Computed values

Cl5 Hg1 Rb3 [#225] was studied in r2SCAN+rVV10, where its volumetric mass density equals 2.95 g cm⁻³, its formation energy with respect to competing phases equals 111 meV/atom and its cohesive energy of the solid equals 2.82 eV/atom.
Within GGA-PBE, Cu1 Li1 Mn1 S2 [#115] is found to have a volumetric mass density of 3.50 g cm⁻³, a formation energy with respect to competing phases of 23 meV/atom and a cohesive energy of the solid of 3.74 eV/atom.
Within r²SCAN, Ir2HfSi [Cmcm] is found to have a volumetric mass density of 16.03 g cm⁻³, a cohesive energy of the solid of 7.32 eV/atom and a total DOS at the Fermi energy of 0.57 per eV per atom.
Within GGA-PBE, Al4 Ce1 Fe5 [#166] is found to have a volumetric mass density of 6.80 g cm⁻³, a formation energy with respect to competing phases of 140 meV/atom, a cohesive energy of the solid of 4.47 eV/atom and a total DOS at the Fermi energy of 0.64 per eV per atom.